Formula	Space group	Case	Theory	Strain normal to the (0001) plane [%]
ZnS	P63mc	+3% biaxial strain in the (0001) plane	r2SCAN	-1.769
CaZn<sub>2</sub>P<sub>2</sub>	#164	(0001) in-plane biaxial strain of -3%	PBEsol	1.679
ScInGa2N4	R-3m	+1.2% biaxial strain in the (0001) plane	PBEsol	-0.563
NaAgYInI<sub>6</sub>	#146	(0001) in-plane biaxial strain of -1%	HSE06	1.117
Mg<sub>2</sub>CdHg<sub>4</sub>S<sub>7</sub>	#160	(0001) in-plane biaxial strain of +0.5%	HSE06	-0.423
Al4SiC4	P63mc	+1.5% biaxial strain in the (0001) plane	HSE06	-0.402
MgSnBr6	R-3	-3% biaxial strain in the (0001) plane	r2SCAN	1.977
LaCoH<sub>6</sub>	#166	(0001) in-plane biaxial strain of -1.5%	r2SCAN	0.977
Hf2SnS3Se3	P3m1	-3% biaxial strain in the (0001) plane	r2SCAN+D3(BJ)	1.498
Fe3GaSi2	P6/mmm	-0.8% biaxial strain in the (0001) plane	r2SCAN	0.336
GaAl<sub>3</sub>N<sub>4</sub>	#166	(0001) in-plane biaxial strain of -3%	r2SCAN	0.611
MgYIr<sub>2</sub>Ga<sub>2</sub>	#164	(0001) in-plane biaxial strain of -2%	r2SCAN	1.660
In<sub>4</sub>P<sub>2</sub>AsSb	#156	(0001) in-plane biaxial strain of -3%	r2SCAN	1.684
SnS2	R-3m	-0.8% biaxial strain in the (0001) plane	r2SCAN+D3(BJ)	0.573
rhombohedral KNbO3	R3m	-1% biaxial strain in the (0001) plane	r2SCAN	0.577
ZnCd<sub>4</sub>S<sub>2</sub>Se<sub>3</sub>	#160	(0001) in-plane biaxial strain of +2%	HSE06	-1.531